crystal & case & theory & remark & binding energy to the surface (negative if bound) [eV] \\
\hline
CO/m-HfO2(-111) adsorption system, fluorinated surface with 18.3 fluorine atoms/nm² & undissociated, 0.76 molecules/nm² & RPBE-D3//r2SCAN+rVV10 & not checked against measurements; the surface is metastable, as it has a lower form & -0.08 \\